According to r2SCAN+rVV10, a shorted metal-ferroelectric-metal structure of Pca2_1 Hf0.5Zr0.5O2(001) with W(110) as top and bottom electrodes (10 cation planes thick, ordered alloy, bcc W strained to fit the film, abrupt single-domain model, polarization counted from cubic fluorite, at the interface that the polarization points away from) (remark: not checked against measurements) has an O(film)–W(electrode) contacts per unit interface area of 18.9 per nm², a minimum O(film)–W(electrode) interatomic distance d_min of 2.06 angstrom, a mean contact distance between the film's oxygen and the electrode's tungsten atoms of 2.17 angstrom, a Zr(film)–W(electrode) contacts per unit interface area of 13.9 per nm², a minimum Zr(film)–W(electrode) interatomic distance d_min of 2.94 angstrom and a mean contact distance between the film's zirconium and the electrode's tungsten atoms of 3.41 angstrom.